{"compound": "BaPtSn₂Si", "space_group": "I4mm", "method": "r2SCAN", "electron occupation of the 5p subshell per barium atom": 6.0, "normalized first moment of the occupied Ba 5p projected density of states about EF [eV]": -13.62, "electron occupation of the 5d subshell per platinum atom": 9.1, "normalized first moment of the occupied Pt 5d projected density of states about EF [eV]": -3.75, "electron occupation of the 5s subshell per tin atom": 1.6, "normalized first moment of the occupied Sn 5s projected density of states about EF [eV]": -7.21}
{"compound": "Zr4RhCd", "space_group": "P4/mmm", "method": "r2SCAN", "ΔEf [eV/atom]": -0.4}
{"compound": "K₂Y₂ZrS₆", "space_group": "C2/m", "method": "r2SCAN+rVV10", "shortest Zr–S distance [Å]": 2.59, "shortest Y–S distance [Å]": 2.73, "shortest K–S distance [Å]": 3.15}
{"compound": "Ac₃O₄At", "space_group": "P4/mmm", "method": "r2SCAN", "mean Bader charge on actinium atoms [e]": 2.19, "mean Bader charge on oxygen atoms [e]": -1.45, "mean Bader charge on astatine atoms [e]": -0.77}
{"compound": "Sr₃Au₂As₄", "space_group": "C2/m", "method": "r2SCAN+rVV10", "stiffness matrix element C46 [GPa]": 6.2}
{"compound": "potassium triselenide (K₂Se₃)", "space_group": "Cmc2₁", "method": "r2SCAN+rVV10", "effective hole mass along the crystallographic c axis [m_e]": 1.3, "mh* along a [m_e]": 1.5, "hole effective mass along the b axis [m_e]": 7.4}
{"compound": "LiIr", "space_group": "P-6m2", "method": "r2SCAN", "L* (CIELAB colour)": 75, "a* coordinate in CIELAB color space": -3, "CIE b*": -10, "CIE 1976 a,b chroma": 10}
{"compound": "Mg₃NiIr₂", "space_group": "Cmmm", "method": "r2SCAN", "mean Bader charge on magnesium atoms [e]": 1.60, "mean Bader charge on nickel atoms [e]": -0.90, "mean Bader charge on iridium atoms [e]": -1.95}
{"compound": "CePtAl₅", "space_group": "P4/mmm", "method": "r2SCAN", "electron occupation of the 5d subshell per cerium atom": 3.1, "normalized first moment of the occupied Ce 5d projected density of states about EF [eV]": -2.79, "electron occupation of the 4f subshell per cerium atom": 1.1, "normalized first moment of the occupied Ce 4f projected density of states about EF [eV]": -0.45, "electron occupation of the 5d subshell per platinum atom": 9.0, "normalized first moment of the occupied Pt 5d projected density of states about EF [eV]": -4.94}
{"compound": "Y₂AgGe₂", "space_group": "C2/m", "method": "r2SCAN", "electronic density of states at the Fermi level N(EF) [per eV per atom]": 0.43}
{"compound": "Sc₆AlAs₂", "space_group": "P-62m", "method": "r2SCAN", "stiffness matrix element C11 [GPa]": 148, "stiffness matrix element C12 [GPa]": 55.4, "stiffness matrix element C13 [GPa]": 47.8, "stiffness matrix element C33 [GPa]": 125, "stiffness matrix element C44 [GPa]": 54.0}
{"compound": "ordered W₀.₇₅Mo₀.₂₅Se₂", "space_group": "P-6m2", "method": "r2SCAN+rVV10", "stiffness matrix element C11 [GPa]": 199, "stiffness matrix element C12 [GPa]": 43.5, "stiffness matrix element C13 [GPa]": 11.1, "stiffness matrix element C33 [GPa]": 48.3, "stiffness matrix element C44 [GPa]": 16.0}
{"compound": "double perovskite Ba₂YOsO₆", "method": "r2SCAN", "B0 [GPa]": 153}
{"compound": "χ-phase Mo₅Re₂₄", "method": "r2SCAN", "PDOS(EF) of molybdenum 4d orbitals per eV per atom of Mo": 1.13, "PDOS(EF) of rhenium 5d orbitals per eV per atom of Re": 0.84}
{"compound": "Y₃AmV₄O₁₆", "space_group": "C222", "method": "r2SCAN", "ΔEf [eV/atom]": -3.2}
{"compound": "BaTi(AsO₄)₂", "space_group": "P-3", "method": "r2SCAN+SOC", "spin splitting of the valence band [meV]": 0.00, "valence-band spin-splitting strength αv [eV Å]": 0.00, "spin splitting of the conduction band [meV]": 0.00, "conduction-band spin-splitting coefficient α [eV Å]": 0.00}